RPBE gives Ir_3 adsorbed on bare NiSi(010) in the Pnma setting with b as the shortest cell edge (best structure found, including reacted configurations) (remark: the same calculation in r2SCAN+rVV10 missed its lab check; may include a change of the surface itself; it reacts with the surface, and a lower structure may well be missing; the thin slab distorts; the surface is metastable, as it has a lower form) a binding energy per atom relative to isolated adatoms (positive = bound) of 0.03 eV. r2SCAN meta-GGA gives the recoil ejection of Cl from the surface of a-HfO2 carrying 6.7 OH nm⁻², 1.7 nm⁻² of which were then replaced by Cl (Cl knocked outward at 0° to the surface normal, starting 2.32 Å below the highest atom, 2 Cl-Hf bonds to the substrate, 1.19 nm² supercell at 0 K) (remark: not checked against measurements; a learned potential made the glass) an energy to remove a neutral Cl atom to infinity without relaxation of 5.76 eV. r2SCAN+rVV10//rev-vdW-DF2 gives solid Bi(C7H14NS2)3 (C7H14NS2 has SMILES CCCCN(CC)C(=S)[S-]) (molecular crystal, space group P-1, 2 formula units per primitive cell) (remark: the same calculation in rev-vdW-DF2 missed its lab check on differences between like compounds) an enthalpy of sublimation at 298 K of 257.9 kJ mol⁻¹. DLPNO-CCSD(T)/CBS//B3LYP-D4 plus ωB97M-V/SMD solvation gives the solution-phase reaction HF + SiF3(CH2Cl) → CH3Cl + SiF4 (solvent: water) (1 M in pure H2O, no dissociation, no explicit solvent waters) (remark: checked against only a few measurements; the continuum hydrates HF too weakly) a reaction free energy at 25 °C of -127.7 kJ mol⁻¹. HSE06 on r2SCAN geometries predicts that a Zn atom (bonded to 4 O; 2.77 Å from the defect) at an O vacancy (charge +2; the missing O was bonded to 1 Ga and 2 Zn; nearest metals Ga at 2.4 Å, Zn at 2.7 Å, Zn at 2.7 Å, Zn at 2.7 Å and Zn at 2.8 Å) in amorphous GaZnO_x (Ga/Zn = 1/5) (remark: such values missed their lab check; a learned potential made the glass; the sign means little, as η is near 1) has a ⁶⁷Zn NMR quadrupolar coupling parameter C_Q of -30.3 MHz. r2SCAN meta-GGA gives an added Zn atom in a-Ti38B25N37 (relaxed from the largest voids, site-averaged) (remark: this method missed its lab check; a learned potential made the glass; some hops end in hardly any well; single hops understate the barrier to diffusion) a smallest single-jump activation barrier of 0.90 eV and a solution energy at the saddle point of the lowest-barrier hop, relative to bulk Zn of 2.17 eV. r2SCAN ΔSCF on r2SCAN+rVV10 geometries predicts that a C atom (in a molecule with no bond to the surface; bonded to 2 H and 2 C) of intact adsorbed Si(nPr)(OMe)3 on silanol-terminated SiO2 (α-cristobalite, (101) face) with 4.9 single ≡Si–OH sites per nm² (coverage = 0.61/nm2) (remark: not checked against measurements) has a core-level C 1s binding-energy shift (relative to C bonded to 2 H and 2 C in gaseous Si(nPr)(OMe)3) of 0.63 eV, an initial-state part of the C 1s shift (relative to C bonded to 2 H and 2 C in gaseous Si(nPr)(OMe)3) of 1.10 eV and a final-state (screening) part of the C 1s shift (relative to C bonded to 2 H and 2 C in gaseous Si(nPr)(OMe)3) of -0.47 eV. harmonic transition-state theory on optB88-vdW//rev-vdW-DF2 predicts that the reaction BH2OC(CH3)(CHC(CH3)(O))* → BHOC(CH3)(CHC(CH3)(O))* + H* on Rh(100) (remark: the same calculation in rev-vdW-DF2 missed its lab check on barriers; a bond is so stretched that an adsorbate may be little more than its pieces) has a log₁₀(k_−1/s⁻¹), reverse step, per site with θ = 1 for each reacting adsorbate, T = 300 °C of 7.4.